First-principles data

formula; system; functional; remark; result
gas-phase reaction Mn(iPr-amd)2 + H2O → Mn(OH)(iPr-amd) + HiPr-amd; iPr-amd: N,N'-diisopropylacetamidinato; ωB97M(2)//PBE0-D3(BJ); not checked against measurements; enthalpy of reaction at 298 K 56.4 kJ mol⁻¹
the gas-phase protolysis Ga(CH3)3 + HCl → Ga(CH3)2Cl + CH4; -; r2SCAN-D4//ωB97X-D3(BJ); -; ΔH_rxn at 298 K -157.2 kJ mol⁻¹
gas-phase reaction Co(CO)4 → Co(CO)3 + CO; -; RPBE//PBE0-D3(BJ); the same calculation in ωB97M-V missed its lab check; enthalpy of reaction at 298 K 126.3 kJ mol⁻¹
the gas-phase reaction AlH(CH3)F → AlF + CH4; -; RPBE//PBE0-D3(BJ); not checked against measurements; enthalpy of reaction at 298 K 33.5 kJ mol⁻¹